DFT results

In the lab, the (111) surface of Au (Fm-3m) shows a work function of 5.3 eV (single crystal, (111) face).
Task: estimate the PW91 result for the (111) surface of Au (space group Fm-3m) (7.1 Å film).
Answer: electron work function 5.2 eV

Task: estimate the DFT-PBE result for a (0001) slab of Pt2Ga3 (space group P-3m1) (15.7 Å film).
Answer: electron work function 4.3 eV

Q: What does r²SCAN+rVV10 give for a (010) slab of PtCu3 (space group C2/m) (4.1 Å film)?
A: The electron work function is 4.7 eV.

Task: estimate the DFT-PBE result for the (100) surface of SnPb2CGe2 (space group I-4m2) (8.3 Å film).
Answer: electron work function 4.3 eV

Q: What does PW91 give for a (111) slab of L12 Pt3Zn (6.7 Å film)?
A: The electron work function is 5.2 eV.

Task: estimate the DFT-PBE result for a (100) slab of Nb3Ga2 (space group P4/mbm) (6.9 Å film).
Answer: electron work function 4.2 eV

When WN (phase not stated) is measured, the work function is 5 eV.
Task: estimate the DFT-r2SCAN result for a (10-10) slab of WN (space group P6_3mc) (10.0 Å film) (remark: doubtful: the cells may differ in a second way, such as a distortion that only some of them made, so their differences needn't come from the stated change).
Answer: electron work function 4.9 eV

Task: estimate the PW91 result for a (010) slab of TiCrH (space group Amm2) (6.4 Å film) (remark: doubtful).
Answer: electron work function 3.1 eV

Task: estimate the revPBE result for a (110) slab of rock-salt ScBi (space group Fm-3m) (12.6 Å film).
Answer: electron work function 3.6 eV

Task: estimate the DFT-PBEsol result for Sc_Hf in a sheet of HfTaTe4 (25% Sc).
Answer: electron work function 4.7 eV

Task: estimate the DFT-PBEsol result for a (0001) slab of FeRu3 (space group P6_3/mmc) (10.4 Å film) (remark: doubtful).
Answer: electron work function 5.1 eV

Task: estimate the DFT-PBE result for a (100) slab of FeTeS (space group Pmn2_1) (3.6 Å film) (remark: doubtful).
Answer: electron work function 4.6 eV

Experimentally, Cu (fcc, Fm-3m) has a work function of 4.65 eV (polycrystal, photoelectric).
Q: What does DFT-PBEsol give for a (0001) slab of hcp Cu (6.2 Å film)?
A: The electron work function is 4.9 eV.

Q: What does DFT-r2SCAN give for a (100) slab of RuNiSnSi (space group Pmn2_1) (3.7 Å film)?
A: The electron work function is 4.7 eV.

Task: estimate the DFT-PBEsol result for a (010) slab of Sc4AlInN6 (space group C2/m) (4.7 Å film).
Answer: electron work function 3.3 eV

Task: estimate the PBE+D3(BJ) result for an ultrathin sheet of SnCuO2 (space group P4mm) (1 layer).
Answer: electron work function 5.1 eV